Simulation summary

When a W atom (bonded to 5 Cl, and to 3 Cu of the surface) of intact adsorbed WCl5 on adsorbate-free Cu(111) (θ = 1.14 nm⁻²) is calculated with r²SCAN ΔSCF on r²SCAN+rVV10 geometries (remark: not checked against measurements; may be in another magnetic state; less sure for a transition metal in a compound), the XPS chemical shift of W 4f7/2 vs. W bonded to 6 F in WF<sub>6</sub>(g) (adsorbate-free surface work function added) is -9.69 eV, the tungsten 4f7/2 chemical shift (initial-state part, relative to tungsten bonded to 6 F in WF<sub>6</sub> vapour, after adding the work function of the surface without adsorbates) is -4.26 eV and the final-state (FS) term of the W 4f7/2 CLS (ref. W bound to 6 F in WF<sub>6</sub> gas, adsorbate-free surface WF added) is -5.43 eV.